Calculated properties

When In on Zr's site in amorphous Zr41Si11N48 (mean over sites) is calculated with r2SCAN meta-GGA (remark: not checked against measurements; a learned potential made the glass; some hops differ from the host atom's; sites were chosen for an easy hop of the host's atom), the attractive interaction energy with a neighbouring Zr vacancy (negative if repulsive) is -0.21 eV. When Hf at an Zr site in a-Ru50Zr50 (mean of the per-site values) is calculated with PBEsol on r2SCAN geometries (remark: not checked against measurements; a learned potential made the glass; only 1 site gave a value; sites were chosen for an easy hop of the host's atom), the attractive interaction energy with a neighbouring Zr vacancy (negative if repulsive) is -0.05 eV and the barrier to jump into a neighbouring Zr vacancy is 0.37 eV.